{"compound": "BrCs2F6Fe", "space_group": "#139", "system": "↑↓↑↓ spin stacking of (001) planes", "method": "N12-SX", "calculated energy band gap [eV]": 2.5}
{"compound": "IrNi5", "space_group": "P-62m", "system": "+1.5% biaxial strain in the (0001) plane", "method": "GGA-PBEsol", "calculated energy band gap [eV]": 0.0}
{"compound": "Ag2BeSSnTe3", "space_group": "#1", "method": "r²SCAN", "calculated energy band gap [eV]": 0.7}
{"compound": "Co2GeRuSi2", "space_group": "#38", "system": "-1% axial strain in the [001] direction", "method": "HSE", "calculated energy band gap [eV]": 0.0}
{"compound": "FeMn", "space_group": "Pm-3m", "method": "r²SCAN", "calculated energy band gap [eV]": 0.0}
{"compound": "Br2HgMn", "space_group": "#12", "system": "keeping the MnHgCl2 lattice", "method": "HSE", "calculated energy band gap [eV]": 2.1}
{"compound": "Ba2O6SnTi", "space_group": "#123", "system": "P4/mmm ordering, 67% unlike pairs", "method": "vdW-DF2", "calculated energy band gap [eV]": 2.3}
{"compound": "Ba3Bi4O9", "space_group": "R32", "method": "LC-ωPBE", "calculated energy band gap [eV]": 6.7}